Relaxed structures from a DFT study of W on Hf's site near the interface of amorphous HfO2 on monolayer WS2

They can include metastable forms and reference structures, such as a clean host or a free molecule. Learned potentials proposed many of the starting structures, and made any amorphous part.

A periodic cell (H8Hf45O96S32W17, charge +2), relaxed in r2SCAN+rVV10:
198
Lattice="12.6808 0 0 0 10.9819 0 0 0 19.6542" pbc="T T T"
S 1.394 1.455 1.528
S 4.546 1.458 1.529
S 7.715 1.453 1.5
S 10.912 1.459 1.531
S 2.972 4.197 1.55
S 6.133 4.192 1.514
S 9.326 4.177 1.512
S 12.497 4.185 1.518
S 1.4 6.939 1.511
S 7.717 6.939 1.488
S 10.908 6.924 1.477
S 4.536 6.962 1.543
S 2.985 9.704 1.517
S 6.132 9.704 1.53
S 9.32 9.711 1.496
S 12.509 9.7 1.482
W 9.309 6.026 3.046
W 10.919 8.766 3.027
W 2.971 0.541 3.099
W 6.139 0.544 3.088
W 9.305 0.545 3.066
W 12.491 0.525 3.083
W 1.388 3.28 3.105
W 4.563 3.283 3.098
W 7.727 3.283 3.066
W 10.908 3.289 3.094
W 2.974 6.03 3.102
W 6.142 6.031 3.071
W 12.491 6.025 3.066
W 1.397 8.772 3.065
W 4.558 8.785 3.096
W 7.723 8.77 3.053
S 1.371 1.442 4.65
S 10.881 1.439 4.65
S 7.725 1.461 4.641
S 6.158 4.21 4.639
S 9.306 4.211 4.635
S 1.385 6.948 4.645
S 4.573 6.948 4.65
S 7.735 6.947 4.618
S 10.884 6.944 4.593
S 9.326 9.659 4.573
S 12.488 9.659 4.609
S 4.561 1.453 4.664
S 2.987 4.199 4.673
S 12.484 4.216 4.655
S 2.965 9.685 4.654
S 6.16 9.689 4.652
H 8.94 10.133 6.672
H 11.284 7.339 6.934
H 9.009 3.389 7.166
O 2.481 1.614 7.334
H 6.326 5.399 7.335
O 12.122 7.435 7.407
O 11.954 10.636 7.357
O 9.168 10.757 7.372
O 12.12 2.532 7.486
Hf 10.749 1.162 7.55
O 1.635 4.624 7.635
O 6.631 6.282 7.585
O 3.622 6.586 7.565
O 5.322 3.74 7.764
O 4.197 9.739 7.848
O 8.947 2.826 7.958
O 1.92 9.775 8.093
Hf 3.64 4.717 8.246
W 3.046 0.325 8.448
O 4.832 0.945 8.418
O 11.03 4.932 8.363
Hf 1.087 2.802 8.488
O 7.52 8.956 8.478
Hf 12.558 9.194 8.489
Hf 0.111 5.75 8.567
Hf 6.666 2.659 8.727
Hf 3.254 8.078 8.713
Hf 5.913 10.117 8.892
O 1.295 7.455 9.062
O 7.341 0.663 9.163
Hf 7.186 7.019 9.274
O 10.417 0.707 9.447
O 1.187 1.012 9.376
O 9.1 6.402 9.41
O 10.674 8.845 9.414
Hf 9.048 10.05 9.399
O 3.007 3.177 9.547
O 7.44 4.398 9.558
Hf 9.601 4.384 9.616
O 5.259 8.053 9.585
O 0.617 4.175 9.978
O 3.632 5.591 10.089
O 3.174 0.043 10.306
O 12.15 6.494 10.41
O 0.45 9.621 10.405
O 5.884 2.552 10.532
O 11.075 3.175 10.616
O 8.415 8.515 10.841
O 5.775 10.502 10.814
O 3.049 8.194 10.853
O 8.473 2.618 10.972
Hf 10.171 7.329 10.965
O 6.513 6.218 11.101
Hf 0.871 7.82 11.225
Hf 1.091 0.441 11.308
Hf 10.228 1.55 11.332
O 8.768 10.929 11.283
Hf 2.834 3.993 11.412
O 10.211 5.322 11.405
Hf 4.597 6.827 11.408
Hf 7.001 1.064 11.475
Hf 6.8 4.166 11.592
Hf 12.14 4.66 11.694
Hf 4.056 10.075 11.924
O 1.478 5.497 11.952
O 1.768 2.266 12.079
O 11.612 8.204 12.128
O 11.977 0.722 12.197
O 4.801 4.426 12.192
O 5.274 8.53 12.495
O 2.096 10.233 12.534
Hf 8.205 9.28 12.772
O 4.589 0.594 13.007
O 6.78 2.471 13.049
O 8.168 4.669 13.043
O 9.24 7.381 12.995
O 1.45 7.888 13.088
O 3.71 6.584 13.242
O 7.141 10.899 13.234
O 9.752 1.69 13.301
O 12.289 3.547 13.374
O 9.916 9.816 13.5
O 2.756 4.019 13.644
O 12.155 6.116 13.649
Hf 1.755 6.069 14.038
Hf 11.019 7.931 14.079
Hf 11.122 0.354 14.176
Hf 1.313 2.583 14.173
O 5.99 5.948 14.193
Hf 8.498 3.019 14.316
Hf 8.032 6.281 14.419
Hf 5.038 7.769 14.396
O 7.176 8.311 14.428
Hf 1.576 9.438 14.439
Hf 5.87 0.876 14.506
Hf 4.597 4.479 14.485
O 12.213 9.585 14.55
O 1.689 0.538 14.681
O 3.547 9.105 14.842
O 4.739 2.494 15.133
O 9.973 6.165 15.144
Hf 11.533 4.768 15.204
O 0.912 4.543 15.335
O 12.41 1.754 15.361
O 1.357 7.519 15.423
O 10.154 3.261 15.474
O 7.778 4.527 15.526
O 3.372 5.755 15.532
O 7.486 1.784 15.555
O 5.682 10.258 15.68
O 10.135 0.535 15.835
O 9.91 8.705 15.89
O 2.24 2.592 16.125
O 11.963 6.549 16.417
O 5.216 7.769 16.41
O 7.831 6.918 16.494
O 5.264 4.492 16.605
Hf 1.257 0.718 16.741
Hf 7.067 8.877 16.653
O 1.616 9.664 16.662
Hf 3.871 9.501 16.884
Hf 11.195 2.082 17.067
Hf 4.21 2.459 17.118
Hf 10.145 7.105 17.129
O 11.8 4.084 17.179
O 8.054 10.521 17.172
O 3.319 0.524 17.311
Hf 1.202 3.98 17.32
Hf 0.797 7.718 17.293
O 12.043 0.113 17.412
Hf 7.182 5.061 17.359
Hf 10.229 10.173 17.391
Hf 7.727 1.549 17.534
Hf 3.776 5.976 17.494
O 3.034 7.904 17.83
O 5.778 1.559 17.92
O 1.593 5.914 17.889
O 0.518 2.207 18.029
O 11.568 8.45 17.965
O 3.224 3.986 18.08
O 9.727 1.255 18.222
O 7.821 3.428 18.158
O 9.145 5.654 18.245
O 5.62 9.439 18.17
O 8.903 8.502 18.265
O 5.65 6.05 18.543
H 5.805 10.305 18.566
H 9.524 4.883 18.685
H 5.808 6.793 19.138
H 8.778 8.313 19.202

A periodic cell (H8Hf45O96S32W17), relaxed in r2SCAN+rVV10:
198
Lattice="12.6808 0 0 0 10.9819 0 0 0 19.6542" pbc="T T T"
S 1.378 1.583 1.528
S 4.532 1.587 1.526
S 7.7 1.579 1.511
S 10.892 1.592 1.543
S 2.959 4.328 1.549
S 6.123 4.318 1.521
S 9.31 4.295 1.53
S 12.484 4.312 1.519
S 10.891 7.044 1.483
S 1.382 7.071 1.513
S 4.524 7.094 1.545
S 7.702 7.065 1.494
S 2.973 9.844 1.496
S 6.106 9.831 1.534
S 9.31 9.847 1.477
S 12.498 9.821 1.485
W 7.723 8.91 3.045
W 10.89 8.891 3.022
W 2.956 0.664 3.095
W 6.118 0.673 3.091
W 9.286 0.66 3.073
W 12.474 0.651 3.08
W 1.373 3.408 3.104
W 4.552 3.414 3.098
W 7.703 3.405 3.08
W 10.905 3.423 3.107
W 12.474 6.145 3.071
W 2.959 6.163 3.1
W 6.126 6.158 3.076
W 9.292 6.151 3.054
W 1.41 8.914 3.066
W 4.514 8.918 3.1
S 1.354 1.565 4.641
S 6.138 4.341 4.648
S 9.29 4.336 4.645
S 1.372 7.081 4.644
S 7.718 7.086 4.617
S 10.87 7.075 4.592
S 6.14 9.81 4.645
S 9.314 9.784 4.58
S 12.474 9.779 4.6
S 4.542 1.577 4.665
S 7.705 1.58 4.651
S 10.87 1.559 4.662
S 2.973 4.33 4.67
S 12.482 4.344 4.671
S 4.555 7.08 4.654
S 2.948 9.84 4.686
H 8.939 10.148 6.694
H 11.317 7.246 6.939
O 2.554 1.685 7.213
H 9.121 3.333 7.153
H 6.344 5.339 7.418
O 12.155 7.341 7.414
O 11.955 10.588 7.402
O 9.183 10.75 7.407
Hf 10.781 1.152 7.607
O 6.631 6.243 7.622
O 3.623 6.636 7.609
O 4.335 9.628 7.609
O 12.231 2.437 7.653
O 5.307 3.789 7.733
O 1.663 4.563 7.666
O 9.082 2.761 7.94
O 1.887 9.642 8.034
W 3.142 0.232 8.109
O 5.014 0.995 8.243
Hf 3.655 4.776 8.234
O 11.044 4.875 8.376
Hf 1.275 2.693 8.532
O 7.455 8.977 8.493
Hf 12.603 9.12 8.472
Hf 0.135 5.665 8.574
Hf 6.502 2.514 8.698
Hf 3.266 8.162 8.757
Hf 5.827 10.151 8.943
O 1.315 7.364 9.105
O 7.375 0.643 9.238
Hf 7.16 7.064 9.277
O 1.56 0.885 9.438
O 9.056 6.328 9.406
O 10.647 8.786 9.408
Hf 9.02 10.026 9.411
O 10.432 0.665 9.489
O 7.44 4.229 9.545
O 3.104 3.185 9.559
Hf 9.573 4.324 9.594
O 5.242 7.986 9.657
O 3.714 10.358 9.865
O 0.714 4.095 10.052
O 3.593 5.563 10.113
O 12.13 6.415 10.4
O 0.445 9.558 10.415
O 5.854 2.466 10.566
O 11.086 3.13 10.612
O 8.408 8.465 10.828
Hf 10.152 7.282 10.928
O 3.027 8.063 10.941
O 6.047 10.315 10.94
O 8.488 2.589 11.088
O 6.534 6.143 11.076
Hf 0.88 7.721 11.213
Hf 1.042 0.373 11.311
O 8.804 10.884 11.32
Hf 10.216 1.522 11.357
Hf 2.759 3.98 11.37
O 10.188 5.27 11.402
Hf 4.604 6.714 11.426
Hf 7.017 1.023 11.522
Hf 6.805 4.106 11.559
Hf 12.111 4.615 11.68
Hf 4.15 9.937 11.776
O 1.432 5.523 11.97
O 1.731 2.22 12.071
O 11.592 8.132 12.117
O 11.962 0.675 12.221
O 4.787 4.432 12.181
O 2.199 10.269 12.443
O 5.296 8.429 12.513
Hf 8.169 9.252 12.751
O 4.694 0.51 12.871
O 9.206 7.351 12.991
O 6.744 2.462 13.086
O 8.142 4.643 13.057
O 1.438 7.901 13.089
O 9.762 1.664 13.342
O 3.691 6.531 13.287
O 7.241 10.915 13.333
O 12.26 3.528 13.38
O 9.897 9.761 13.503
O 2.713 3.997 13.62
O 12.143 6.102 13.684
Hf 1.722 6.056 14.044
Hf 1.283 2.559 14.15
Hf 10.994 7.907 14.055
Hf 11.087 0.3 14.193
O 5.975 5.917 14.216
Hf 8.47 2.989 14.316
Hf 4.561 4.458 14.447
Hf 8.017 6.254 14.417
Hf 5.016 7.73 14.409
O 7.158 8.286 14.442
Hf 1.586 9.43 14.408
Hf 5.831 0.847 14.468
O 12.215 9.549 14.534
O 1.681 0.516 14.646
O 3.53 9.069 14.862
O 4.69 2.463 15.096
Hf 11.509 4.751 15.218
O 9.961 6.162 15.151
O 0.887 4.519 15.336
O 12.392 1.707 15.356
O 1.335 7.507 15.424
O 10.136 3.239 15.488
O 7.789 4.507 15.54
O 3.335 5.701 15.549
O 7.443 1.773 15.568
O 5.654 10.237 15.679
O 10.105 0.503 15.851
O 9.895 8.697 15.912
O 2.214 2.567 16.108
O 5.199 7.739 16.423
O 11.95 6.503 16.461
O 7.814 6.901 16.507
O 5.252 4.451 16.595
Hf 7.048 8.858 16.643
O 1.6 9.648 16.646
Hf 1.234 0.696 16.723
Hf 3.856 9.482 16.889
Hf 11.174 2.056 17.064
Hf 4.194 2.444 17.094
Hf 10.132 7.093 17.137
O 11.787 4.049 17.187
O 8.028 10.495 17.204
O 3.3 0.505 17.291
Hf 1.188 3.953 17.314
Hf 0.785 7.697 17.295
O 12.025 0.089 17.413
Hf 7.162 5.037 17.359
Hf 10.208 10.153 17.42
Hf 7.695 1.528 17.535
Hf 3.754 5.947 17.496
O 3.008 7.882 17.825
O 5.748 1.548 17.917
O 1.583 5.886 17.892
O 0.509 2.175 18.02
O 11.565 8.438 17.968
O 3.205 3.951 18.074
O 9.707 1.244 18.224
O 7.795 3.407 18.167
O 9.13 5.633 18.241
O 5.604 9.395 18.173
O 8.908 8.48 18.293
O 5.62 6.013 18.546
H 5.798 10.229 18.625
H 9.502 4.874 18.706
H 5.767 6.731 19.174
H 8.767 8.269 19.223

A periodic cell (H8Hf45O96S32W17, charge -1, net moment 1 μB), relaxed in r2SCAN+rVV10:
198
Lattice="12.6808 0 0 0 10.9819 0 0 0 19.6542" pbc="T T T"
S 1.433 1.538 1.508
S 4.586 1.536 1.524
S 7.744 1.54 1.483
S 10.941 1.531 1.535
S 3.009 4.28 1.546
S 6.173 4.267 1.52
S 9.362 4.25 1.515
S 12.527 4.257 1.517
S 1.435 7.012 1.509
S 4.58 7.046 1.537
S 7.753 7.012 1.491
S 10.945 6.998 1.466
S 3.025 9.778 1.512
S 6.169 9.793 1.525
S 9.362 9.783 1.493
S 12.55 9.777 1.472
W 9.36 6.103 3.045
W 10.971 8.83 3.018
W 7.75 8.851 3.047
W 2.993 0.624 3.083
W 6.192 0.634 3.088
W 9.305 0.63 3.059
W 12.546 0.603 3.068
W 1.425 3.35 3.094
W 4.592 3.361 3.091
W 7.765 3.352 3.068
W 10.933 3.364 3.095
W 3.022 6.113 3.097
W 6.17 6.109 3.072
W 12.511 6.102 3.06
W 1.429 8.851 3.056
W 4.601 8.864 3.089
S 1.41 1.522 4.641
S 4.587 1.529 4.649
S 10.907 1.5 4.645
S 6.191 4.283 4.636
S 9.342 4.287 4.638
S 12.522 4.288 4.646
S 1.421 7.023 4.634
S 7.775 7.025 4.609
S 10.923 7.023 4.594
S 9.37 9.735 4.56
S 12.531 9.741 4.596
S 3.003 9.768 4.641
S 7.763 1.544 4.655
S 3.02 4.278 4.664
S 4.612 7.034 4.65
S 6.196 9.774 4.651
H 8.984 10.147 6.681
H 11.296 7.225 6.958
H 9.146 3.426 7.17
O 2.465 1.577 7.337
H 6.335 5.544 7.372
O 12.126 7.35 7.438
O 11.908 10.571 7.369
O 9.135 10.774 7.401
O 5.934 1.184 7.494
O 12.131 2.505 7.454
O 6.812 6.372 7.541
O 3.631 6.506 7.523
Hf 10.761 1.142 7.59
O 1.613 4.577 7.639
O 5.394 3.93 7.81
O 9.001 2.843 7.938
O 1.844 9.449 7.941
O 4.181 9.735 8.022
Hf 3.636 4.673 8.258
W 2.711 0.144 8.438
O 11.047 4.887 8.392
Hf 1.116 2.723 8.463
Hf 6.769 2.668 8.543
O 7.392 9.059 8.533
Hf 12.525 9.121 8.482
Hf 5.952 10.533 8.548
Hf 0.14 5.681 8.601
Hf 3.289 7.976 8.72
O 1.334 7.308 9.142
Hf 7.165 7.079 9.306
O 7.569 0.74 9.364
O 0.918 0.993 9.416
O 9.133 6.426 9.428
O 10.635 8.83 9.44
Hf 8.998 10.062 9.444
O 10.425 0.7 9.485
O 3.009 3.094 9.547
O 7.514 4.46 9.576
O 5.189 7.684 9.621
Hf 9.601 4.407 9.658
O 0.698 4.144 10.047
O 3.541 5.531 10.108
O 3.004 0.041 10.305
O 5.945 2.548 10.397
O 12.124 6.466 10.437
O 0.444 9.546 10.392
O 11.11 3.169 10.645
O 5.64 10.625 10.57
O 8.379 8.503 10.85
O 3.046 8.166 10.884
Hf 10.166 7.324 10.967
O 8.521 2.664 11.056
O 6.57 6.188 11.185
Hf 0.894 7.768 11.229
Hf 1.05 0.388 11.32
Hf 6.987 1.035 11.377
Hf 10.229 1.553 11.356
Hf 2.738 3.957 11.363
Hf 4.623 6.714 11.404
O 8.817 10.896 11.37
Hf 6.812 4.128 11.528
O 10.2 5.313 11.452
Hf 12.125 4.649 11.715
Hf 4.041 10.03 11.764
O 1.442 5.503 11.99
O 1.708 2.221 12.101
O 4.779 4.433 12.159
O 11.609 8.186 12.159
O 11.943 0.674 12.25
O 5.275 8.508 12.438
O 2.09 10.171 12.532
Hf 8.202 9.268 12.771
O 4.497 0.502 12.981
O 6.742 2.422 13.009
O 9.227 7.361 13.002
O 8.133 4.641 13.056
O 1.43 7.849 13.116
O 7.039 10.832 13.139
O 9.748 1.661 13.343
O 3.706 6.561 13.311
O 12.249 3.526 13.4
O 2.719 3.992 13.62
O 9.895 9.781 13.559
O 12.129 6.091 13.688
Hf 1.734 6.04 14.059
Hf 11.005 7.905 14.084
Hf 11.104 0.316 14.199
Hf 1.281 2.558 14.166
O 5.967 5.967 14.226
Hf 8.459 2.981 14.286
Hf 5.803 0.844 14.416
Hf 4.564 4.492 14.441
Hf 8.012 6.249 14.404
Hf 5.044 7.818 14.355
O 7.184 8.301 14.432
Hf 1.566 9.41 14.427
O 12.201 9.549 14.586
O 1.656 0.508 14.681
O 3.509 9.062 14.884
O 4.71 2.486 15.08
Hf 11.496 4.735 15.223
O 9.949 6.148 15.162
O 0.875 4.503 15.344
O 12.383 1.721 15.375
O 1.326 7.487 15.448
O 7.446 1.732 15.507
O 10.11 3.236 15.491
O 7.758 4.495 15.519
O 3.298 5.651 15.569
O 5.67 10.218 15.626
O 10.104 0.508 15.862
O 9.882 8.684 15.924
O 2.219 2.559 16.116
O 5.198 7.746 16.39
O 11.937 6.499 16.466
O 7.811 6.891 16.499
O 5.247 4.459 16.592
Hf 7.046 8.846 16.633
Hf 1.237 0.685 16.74
O 1.596 9.634 16.69
Hf 3.849 9.461 16.889
Hf 11.168 2.049 17.078
Hf 4.197 2.441 17.071
Hf 10.12 7.083 17.146
O 11.778 4.041 17.194
O 8.025 10.486 17.19
O 3.309 0.498 17.284
Hf 1.186 3.945 17.32
Hf 7.16 5.03 17.346
Hf 0.779 7.684 17.313
O 12.02 0.087 17.429
Hf 10.204 10.146 17.421
Hf 7.705 1.518 17.483
Hf 3.752 5.928 17.496
O 3.017 7.861 17.834
O 5.762 1.536 17.875
O 1.574 5.873 17.911
O 0.509 2.172 18.031
O 11.553 8.43 17.976
O 7.8 3.392 18.131
O 3.209 3.937 18.076
O 9.695 1.23 18.228
O 9.116 5.623 18.247
O 5.604 9.412 18.153
O 8.892 8.473 18.293
O 5.625 6.005 18.534
H 5.798 10.26 18.579
H 9.485 4.867 18.719
H 5.77 6.691 19.199
H 8.75 8.291 19.23

A periodic cell (H8Hf45O96S32W17), relaxed in r2SCAN+rVV10:
198
Lattice="12.6808 0 0 0 10.9819 0 0 0 19.6542" pbc="T T T"
S 1.442 1.539 1.515
S 4.597 1.543 1.52
S 7.758 1.535 1.497
S 10.958 1.542 1.518
S 3.023 4.284 1.545
S 6.182 4.273 1.517
S 9.37 4.255 1.513
S 12.541 4.267 1.512
S 1.449 7.02 1.508
S 4.588 7.045 1.545
S 7.76 7.017 1.49
S 10.954 7.003 1.472
S 3.034 9.782 1.511
S 6.179 9.789 1.527
S 9.367 9.791 1.485
S 12.557 9.779 1.473
W 9.357 6.107 3.044
W 10.966 8.847 3.019
W 7.772 8.852 3.048
W 3.018 0.626 3.085
W 6.185 0.629 3.089
W 9.352 0.627 3.054
W 12.538 0.608 3.07
W 1.435 3.363 3.095
W 4.609 3.363 3.094
W 7.774 3.361 3.068
W 10.955 3.365 3.089
W 3.022 6.114 3.102
W 6.189 6.112 3.075
W 12.538 6.106 3.062
W 1.445 8.854 3.059
W 4.607 8.869 3.094
S 1.419 1.524 4.638
S 7.778 1.536 4.639
S 10.928 1.513 4.642
S 6.202 4.286 4.643
S 9.356 4.29 4.633
S 1.43 7.032 4.644
S 7.785 7.032 4.617
S 10.933 7.028 4.59
S 9.376 9.745 4.568
S 12.536 9.743 4.6
S 4.598 1.535 4.658
S 3.031 4.279 4.668
S 12.531 4.294 4.65
S 4.619 7.033 4.654
S 3.011 9.774 4.65
S 6.208 9.774 4.651
H 8.955 10.169 6.7
H 11.193 7.194 7.103
H 9.192 3.435 7.189
O 2.501 1.525 7.328
O 5.973 1.21 7.449
O 12.159 2.492 7.444
H 6.345 5.554 7.395
O 12.084 7.339 7.446
O 11.911 10.561 7.364
O 9.143 10.798 7.405
O 6.825 6.388 7.534
O 3.623 6.501 7.507
Hf 10.778 1.138 7.632
O 1.625 4.563 7.625
O 5.404 3.941 7.8
O 9.028 2.834 7.938
O 4.182 9.706 7.942
O 1.845 9.475 7.97
Hf 3.646 4.674 8.26
W 2.767 0.139 8.449
O 11.044 4.888 8.374
Hf 1.137 2.718 8.472
Hf 6.786 2.682 8.546
O 7.353 9.092 8.537
Hf 12.514 9.11 8.489
Hf 5.895 10.591 8.548
Hf 0.144 5.669 8.597
Hf 3.289 7.973 8.706
O 1.328 7.311 9.114
Hf 7.159 7.116 9.301
O 7.558 0.759 9.367
O 0.949 0.979 9.409
O 9.126 6.432 9.422
O 10.618 8.837 9.43
Hf 8.968 10.073 9.447
O 10.437 0.687 9.509
O 3.018 3.079 9.537
O 7.529 4.447 9.569
O 5.175 7.68 9.614
Hf 9.607 4.416 9.658
O 0.69 4.127 10.027
O 3.535 5.52 10.105
O 3.006 0.006 10.303
O 5.942 2.558 10.392
O 12.13 6.46 10.427
O 0.432 9.539 10.395
O 11.104 3.166 10.645
O 5.629 10.636 10.587
O 8.368 8.506 10.843
O 3.04 8.156 10.877
Hf 10.161 7.329 10.959
O 8.517 2.665 11.075
O 6.566 6.185 11.167
Hf 0.899 7.76 11.222
Hf 1.041 0.377 11.32
Hf 6.977 1.043 11.384
Hf 10.222 1.557 11.372
Hf 2.752 3.941 11.368
O 10.204 5.318 11.446
Hf 4.618 6.708 11.398
O 8.805 10.9 11.373
Hf 6.816 4.132 11.525
Hf 12.126 4.644 11.715
Hf 4.047 10.02 11.785
O 1.447 5.483 11.981
O 1.71 2.211 12.093
O 4.778 4.43 12.156
O 11.607 8.178 12.153
O 11.943 0.672 12.257
O 5.276 8.496 12.438
O 2.085 10.164 12.528
Hf 8.197 9.269 12.77
O 4.484 0.499 12.997
O 6.73 2.428 13.016
O 9.22 7.361 12.995
O 8.134 4.642 13.057
O 1.425 7.838 13.11
O 7.032 10.832 13.144
O 3.703 6.553 13.307
O 9.746 1.653 13.355
O 12.247 3.515 13.395
O 2.724 3.977 13.617
O 9.893 9.777 13.558
O 12.128 6.079 13.676
Hf 1.736 6.029 14.051
Hf 11.004 7.896 14.074
Hf 11.104 0.306 14.205
Hf 1.281 2.547 14.163
O 5.967 5.955 14.227
Hf 8.457 2.981 14.285
Hf 5.801 0.842 14.422
Hf 4.567 4.478 14.439
Hf 8.011 6.247 14.403
Hf 5.04 7.801 14.355
O 7.178 8.299 14.432
Hf 1.566 9.401 14.423
O 12.199 9.536 14.589
O 1.652 0.499 14.681
O 3.514 9.062 14.875
O 4.712 2.482 15.092
Hf 11.497 4.729 15.215
O 9.948 6.146 15.154
O 0.875 4.494 15.337
O 12.384 1.716 15.379
O 1.342 7.477 15.442
O 7.446 1.731 15.51
O 10.108 3.234 15.495
O 7.76 4.493 15.523
O 3.301 5.638 15.565
O 5.672 10.223 15.641
O 10.104 0.505 15.87
O 9.872 8.687 15.928
O 2.221 2.551 16.117
O 11.939 6.503 16.445
O 5.199 7.743 16.389
O 7.81 6.891 16.502
O 5.248 4.453 16.608
Hf 7.049 8.851 16.623
Hf 1.237 0.679 16.74
O 1.598 9.627 16.686
Hf 3.85 9.455 16.884
Hf 11.168 2.048 17.077
Hf 4.197 2.432 17.08
Hf 10.121 7.078 17.136
O 11.779 4.043 17.193
O 8.025 10.483 17.213
O 3.308 0.491 17.295
Hf 1.186 3.94 17.313
Hf 7.156 5.029 17.344
Hf 0.78 7.678 17.301
O 12.02 0.082 17.438
Hf 10.206 10.141 17.422
Hf 7.709 1.521 17.481
Hf 3.753 5.921 17.491
O 3.022 7.856 17.839
O 5.766 1.531 17.89
O 1.571 5.868 17.912
O 0.51 2.171 18.036
O 11.559 8.419 17.979
O 7.793 3.395 18.147
O 3.208 3.931 18.085
O 9.697 1.237 18.239
O 5.606 9.406 18.16
O 9.122 5.623 18.251
O 8.902 8.465 18.303
O 5.625 6.027 18.543
H 5.802 10.276 18.541
H 9.499 4.836 18.663
H 5.777 6.814 19.08
H 8.76 8.241 19.229

A periodic cell (H8Hf45O96S32W17, charge +1, net moment 1 μB), relaxed in r2SCAN+rVV10:
198
Lattice="12.6808 0 0 0 10.9819 0 0 0 19.6542" pbc="T T T"
S 1.431 1.504 1.52
S 4.586 1.507 1.522
S 7.749 1.5 1.5
S 10.947 1.507 1.523
S 3.011 4.249 1.545
S 6.171 4.239 1.515
S 9.361 4.221 1.512
S 12.531 4.232 1.513
S 1.438 6.986 1.508
S 4.576 7.011 1.544
S 7.751 6.986 1.489
S 10.943 6.971 1.473
S 3.024 9.749 1.514
S 12.546 9.746 1.477
S 6.17 9.754 1.531
S 9.357 9.759 1.491
W 9.345 6.072 3.043
W 10.956 8.814 3.022
W 3.009 0.591 3.09
W 6.175 0.595 3.091
W 9.342 0.593 3.061
W 12.526 0.574 3.075
W 1.425 3.33 3.097
W 4.599 3.33 3.094
W 7.763 3.328 3.067
W 10.944 3.332 3.09
W 3.011 6.08 3.101
W 6.18 6.078 3.074
W 12.527 6.072 3.062
W 1.434 8.82 3.061
W 4.597 8.833 3.096
W 7.763 8.818 3.053
S 1.408 1.491 4.64
S 7.766 1.506 4.641
S 10.917 1.482 4.647
S 6.193 4.253 4.641
S 9.345 4.257 4.633
S 1.419 6.997 4.644
S 7.775 6.995 4.617
S 10.92 6.992 4.587
S 9.367 9.711 4.574
S 12.526 9.708 4.604
S 4.59 1.503 4.659
S 3.022 4.246 4.668
S 12.52 4.261 4.651
S 4.61 6.996 4.651
S 3.002 9.738 4.651
S 6.197 9.739 4.654
H 9.033 10.12 6.72
H 11.211 7.22 7.002
H 9.134 3.415 7.182
O 2.508 1.577 7.355
H 6.332 5.512 7.371
O 12.073 7.361 7.418
O 11.876 10.561 7.357
O 9.124 10.787 7.411
O 12.142 2.491 7.452
O 6.797 6.35 7.527
O 3.613 6.555 7.533
O 5.83 1.149 7.588
Hf 10.749 1.147 7.621
O 1.605 4.594 7.62
O 5.373 3.928 7.809
O 8.995 2.819 7.94
O 1.797 9.548 7.933
O 4.145 9.875 8.121
Hf 3.629 4.708 8.26
W 2.643 0.178 8.448
O 11.035 4.893 8.37
Hf 1.084 2.8 8.502
O 7.469 9.014 8.517
Hf 12.463 9.114 8.491
Hf 6.735 2.655 8.558
Hf 0.113 5.715 8.587
Hf 6.042 10.465 8.583
Hf 3.283 8.025 8.728
O 1.311 7.37 9.095
Hf 7.18 7.04 9.293
O 7.579 0.714 9.363
O 0.95 0.961 9.355
O 9.142 6.427 9.434
O 10.642 8.814 9.449
O 10.459 0.681 9.51
O 2.987 3.124 9.538
Hf 9.027 10.055 9.475
O 7.51 4.46 9.568
O 5.198 7.745 9.588
Hf 9.601 4.402 9.656
O 0.64 4.158 10
O 3.552 5.553 10.108
O 3.035 0.108 10.284
O 5.941 2.541 10.405
O 12.13 6.475 10.428
O 0.444 9.575 10.381
O 11.106 3.165 10.636
O 5.655 10.616 10.563
O 3.041 8.194 10.852
O 8.394 8.508 10.867
O 8.516 2.658 11.048
Hf 10.163 7.311 10.998
O 6.557 6.194 11.165
Hf 0.879 7.792 11.222
Hf 1.049 0.409 11.325
Hf 6.994 1.039 11.397
Hf 10.23 1.561 11.377
Hf 2.8 3.968 11.397
Hf 4.627 6.757 11.39
O 8.826 10.904 11.382
Hf 6.816 4.132 11.535
O 10.206 5.304 11.451
Hf 12.132 4.647 11.72
Hf 4.057 10.062 11.77
O 1.458 5.479 11.971
O 1.709 2.245 12.071
O 4.789 4.419 12.157
O 11.616 8.195 12.156
O 11.96 0.684 12.255
O 5.263 8.531 12.433
O 2.096 10.197 12.507
Hf 8.22 9.272 12.789
O 4.528 0.541 12.953
O 6.754 2.429 13.011
O 9.242 7.361 13.012
O 8.137 4.648 13.052
O 1.443 7.86 13.093
O 7.048 10.834 13.146
O 3.711 6.569 13.278
O 9.758 1.665 13.352
O 12.25 3.518 13.393
O 2.741 3.985 13.624
O 9.915 9.783 13.567
O 12.136 6.085 13.655
Hf 1.75 6.046 14.044
Hf 11.023 7.902 14.101
Hf 11.117 0.32 14.213
Hf 1.289 2.564 14.167
O 5.97 5.966 14.216
Hf 8.469 2.991 14.294
Hf 5.819 0.853 14.429
Hf 8.015 6.253 14.409
Hf 5.045 7.813 14.353
O 7.181 8.303 14.426
Hf 1.579 9.419 14.418
Hf 4.583 4.485 14.458
O 12.216 9.55 14.593
O 1.661 0.518 14.668
O 3.527 9.088 14.864
O 4.721 2.483 15.096
Hf 11.505 4.739 15.207
O 9.95 6.14 15.158
O 0.886 4.51 15.329
O 12.393 1.732 15.382
O 1.362 7.498 15.425
O 7.454 1.736 15.509
O 10.117 3.241 15.496
O 7.755 4.498 15.521
O 3.317 5.669 15.551
O 5.681 10.235 15.638
O 10.113 0.516 15.869
O 9.883 8.689 15.925
O 2.225 2.566 16.116
O 11.946 6.548 16.395
O 5.201 7.755 16.383
O 7.814 6.897 16.498
O 5.25 4.466 16.599
Hf 7.055 8.857 16.631
Hf 1.24 0.696 16.738
O 1.606 9.644 16.671
Hf 3.857 9.473 16.881
Hf 11.174 2.065 17.082
Hf 4.202 2.442 17.086
Hf 10.128 7.083 17.138
O 11.785 4.072 17.186
O 8.035 10.492 17.202
O 3.311 0.506 17.294
Hf 1.192 3.957 17.311
Hf 7.163 5.038 17.349
Hf 0.787 7.7 17.288
O 12.028 0.094 17.435
Hf 10.213 10.151 17.423
Hf 7.714 1.527 17.487
Hf 3.757 5.943 17.486
O 3.025 7.875 17.832
O 5.771 1.541 17.89
O 1.571 5.89 17.893
O 0.509 2.189 18.031
O 11.564 8.422 17.98
O 7.803 3.401 18.143
O 3.211 3.953 18.077
O 9.704 1.242 18.239
O 5.611 9.417 18.156
O 9.124 5.632 18.253
O 8.902 8.473 18.294
O 5.629 6.032 18.536
H 5.807 10.282 18.549
H 9.498 4.85 18.677
H 5.784 6.796 19.106
H 8.759 8.254 19.221
